Simulation summary

* MgCdGe2As4 in C2, ordered C2 structure: r2SCAN volume 24.9 Å³/atom
* TaPt7 in Fm-3m: RPA@r²SCAN formation energy -0.36 eV/atom
* CSe2 in Pbcn: r²SCAN+D3(BJ) (remark: doubtful) hole mass (harmonic mean over directions) 0.800 m_e
* Ag2CdGeO3Se in Cm: MACE-MPA-0 (machine-learned potential) bulk modulus 59 GPa
* PbHg3Se3Te in Pmm2: PET-OMAD-S (machine-learned potential) formation energy -0.20 eV/atom
* Zr4NiPt3Ge4 in Pm, -3% [010] uniaxial strain: r2SCAN longest distance from Pt to its first shell of neighbours 3.238 Å, mean transverse strain 1.010 %
* C4H10F4SnS2 in P21/c: SCAN0 calculated band gap 6.61 eV
* FePbGe in P42/mcm: rSCAN (remark: doubtful: it includes the strain energy of another functional's geometry) formation energy 0.31 eV/atom